Computed values

r2SCAN+rVV10 predicts that a surface Ru atom (bonded to 6 Al and 4 Ru, and to N of the adsorbate; 0.1 Å above the adsorbate-free surface's top heavy atom) beside intact adsorbed EtNH2 on pristine RuAl(110) (adsorption density 1.00 nm⁻²) has a shortest bond length Ru-Al of 2.58 Å, a longest bond length Ru-Al of 2.67 Å, a shortest bond length Ru-Ru of 2.97 Å, a longest bond length Ru-Ru of 3.07 Å and a bond length Ru-N (to the adsorbate) of 2.23 Å.